Simulation summary

r2SCAN+U run on Li4Mn3V(PO4)4 in Pm finished: elastic constant (C46) = -2.5 GPa
r2SCAN run on ScMgZrAg in P4mm finished: width of hyperbolic range = 0.00 eV, mean interband ε2 from 800 to 2500 nm = 39